Computed values

Formula  Symmetry  Method  Shear modulus of elasticity [GPa]  Young's modulus [GPa]
LiBiS2  R-3m  r2SCAN+rVV10  29  72
Fe2Rh  Cmcm  r2SCAN meta-GGA  95  247
Sn3SbTe6  P21/m  r2SCAN+rVV10  10  27
CdSiN2  I-42d  r2SCAN+rVV10  96  247
BaSc2Si3O10  P21/m  r2SCAN meta-GGA  58  150
W23Rh48Si  Pm  GGA-PBEsol  152  392
Nb5Sn  Cmmm  r2SCAN meta-GGA  54  146
Ti4Rh4SnSb3  P-43m  r2SCAN meta-GGA  47  128